the gas-phase addition WOF4 + HBr → W(OH)BrF4 was studied in CCSD(T)//ωB97X-D3(BJ) (remark: not checked against measurements; its basis overbinds saddles with such heavy atoms, so the barrier is probably too low), where its enthalpy of activation at 298 K (singlet pathway, from separated reactants) equals 89.9 kJ/mol. An Al atom (in C2H6Al; bonded to 2 C, and to O of the surface) of the adsorbed product of the step O-H* + AlMe3 → O-AlMe2* + CH4 on Si0.5Ge0.5(100) passivated with OH on the Si end and H on the Ge end of every dimer, switching sides from one dimer to the next in the row (coverage 0.82 per nm²) was studied in r2SCAN ΔSCF on r2SCAN+rVV10 geometries (remark: not checked against measurements; one random arrangement of the alloy; the product may have lower forms), where its XPS chemical shift of Al 2p3/2 with respect to Al bound to 3 C in gaseous trimethylaluminium equals -0.73 eV, its ΔBE_initial(Al 2p3/2) vs. Al bonded to 3 C in gas-phase AlMe3 equals 0.80 eV and its final-state (screening) contribution to the Al 2p3/2 core-level shift relative to Al bonded to 3 C in gaseous AlMe3 equals -1.53 eV. Within r2SCAN with HSE06 band edges, the point defect W_i in ordered ZnSe0.25S0.75 (P-43m) (an ordered alloy, with the pure elements as reservoirs) (remark: a lower state may be missing; not checked against measurements) is found to have a defect formation energy at mid-gap of 5.41 eV and an equilibrium charge state for a mid-gap Fermi level of 2 e. the abstraction reaction Al(C2H5)3 + O → Al(CH3CH)(C2H5)2 + OH in the gas phase was studied in ωB97X-D3(BJ), where its triplet-path activation entropy from the free reactants (298 K, 1 bar) equals -110.6 J/(mol K) and its zero-point vibrational energy (ZPVE) contribution to the enthalpy of activation from the isolated reactants on the triplet surface equals -13.6 kJ/mol. Within B2GP-PLYP-D3(BJ)//ωB97X-D3(BJ), the gas-phase dissociative ionization e⁻ + Fe(iPr-amd)2 → Fe(iPr-amd)⁺ + iPr-amd + 2 e⁻ (iPr-amd: N,N'-diisopropylacetamidinato) (remark: not checked against measurements) is found to have a minimum energy thermochemically required for the reaction at 0 K of 10.15 eV. The reaction O-H* + Zr(OMe)4 → O-Zr(OMe)3* + MeOH (first ligand exchange) on hydroxylated monoclinic ZrO2(-111), with 4.5 bridging OH per nm² (1.33 nm² cell) was studied in HSE06-D3(BJ)//r2SCAN+rVV10 (remark: not checked against measurements; includes a rearrangement of the surface), where its adsorption energy E_ads of the reactant (negative = exothermic) equals -4.22 eV. TiCl4 + CH3CH2OH → Ti(CH3CH2O)Cl3 + HCl (gas-phase protonolysis) was studied in r2SCAN-D4//ωB97X-D3(BJ) (remark: the same calculation in ωB97M-V missed its lab check on transition metals' reaction enthalpies), where its ΔH of reaction at 298 K equals -20.8 kJ/mol. the first intermediate in the aqueous cleavage of the Si-O bond of Si(CF3)(OH)2-OSiH3 (a cluster model of a low-k film or a silane's monolayer) by acid hydrolysis with H3O⁺ (3 further explicit waters, etchant at 1 mol/L, associative path; at this point: adduct) was studied in ωB97M-V/SMD//B3LYP-D4, where its Si–O(leaving group) Wiberg bond index equals 0.69, its intrinsic atomic orbital (IAO) charge on the Si center equals 1.76 e and its IAO charge q(O) of the leaving atom equals -1.02 e. Within r2SCAN on r2SCAN+rVV10 geometries, an Al atom (in C2H6Al; bonded to 2 C, and to 2 S of the surface) of the adsorbed product of the step S-H* + AlMe3 → S-AlMe2* + CH4 on zinc-blende ZnS(110), with one H2S for each top Zn, a third of them split into SH and H (coverage 0.82 per nm²) (remark: the surface is metastable, as it has a lower form; the product may have lower forms) is found to have a ground-state Bader charge of Al of 2.26 e, an atoms-in-molecules (AIM) charge on Al with the core vacancy present and its charge counted of 2.20 e and an adsorbate's uptake of Bader electrons in response to core ionisation (overstates the charge transfer) of 0.52. Within r2SCAN+rVV10, polar orthorhombic (Pca21) ZrO2 with Ba on 3.12% of the cation sites and Nb on 6.25% of the cation sites (stress-free, one quasi-random Zr29Nb2BaO64 cell, uniform polarization reversal with oxygen crossing the cation planes, through Pbcm) is found to have a mean anion–cation relative displacement of 0.696 Å and a mean effective charge of an anion over its switching displacement of -2.02 e. Within LDA + Kubo-Greenwood on PBEsol geometries, non-crystalline Ta36Ti54N10 (melt-quenched, atoms at rest) (remark: the same calculation in r2SCAN missed its lab check on glasses; a learned potential made the glass) is found to have a residual (temperature-independent) part of the resistivity of 141 μΩ·cm. Within HSE06-D3(BJ) on r2SCAN+rVV10 geometries, a bilayer of SnSSe (Se-Sn-S from the bottom) on ZrSe2 in AbC BcA stacking (sites lettered from the bottom, anions in capitals, strained to a common lattice) (remark: not checked against measurements) is found to have an out-of-plane potential difference (top minus bottom, in vacuum) of -371.7 mV. Within PBE0-D3(BJ)/SMD//B3LYP-D4, the aqueous cleavage of the Si-N bond of Si(OH)3-NH2 (a cluster model of silicon nitride) by HF (no further explicit waters, etchant at 1 mol/L, associative path) (remark: this method missed its lab check; ωB97M-V's Si-N barriers are far below those from measured etch rates) is found to have an effective activation Gibbs energy at 25 °C (maximum rise above the lowest preceding minimum, reactants included) of 24.1 kJ/mol and a base-10 logarithm of the per-bond Eyring rate in s⁻¹ at 25 °C and an etchant concentration of 1 mol L⁻¹ of 8.6. Within HSE06 on r2SCAN geometries, an H atom (neighbours Ga at 1.53 Å (which has 3 O), Zn at 2.17 Å (5 O); nearest O at 2.43 and 2.62 Å) at interstitial H (charge -1; as H on metal; nearest metals Ga at 1.5 Å, Zn at 2.2 Å, Ga at 2.7 Å, Ga at 3.0 Å and Ga at 3.3 Å) in amorphous Ga-Zn mixed oxide with a molar Ga-to-Zn ratio of 5:1 (remark: such values missed their lab check, which had only other elements; a learned potential made the glass; usually not the lowest form at this charge; includes a lasting rearrangement of the glass) is found to have a quadrupolar coupling C_Q(²H) of 0.086 MHz and an asymmetry η_Q of the quadrupole coupling tensor of 0.11. The point defect Be_Si in 3C-SiC (F-43m) (net spin 2 μB at charge 0 and 1 μB at charge -1) was studied in HSE06 (remark: the spin is unsure; such energies were too low in their lab check), where its vertical transition energy for radiative electron capture, initial charge state 0 equals 1.30 eV and its vertical photoionisation energy for hole release from charge state 0 equals 0.92 eV. the gas-phase insertion Si(CH3)3(N(CH3)2) + SiHCl → CH3N(CH3)Si(CH3)2SiHClCH3 was studied in ωB97X-D3(BJ), where its Hirshfeld charge on the less positive Si at the reaction site in the product equals 0.24 e and its Hirshfeld charge on the more positive Si at the reaction site in the product equals 0.31 e.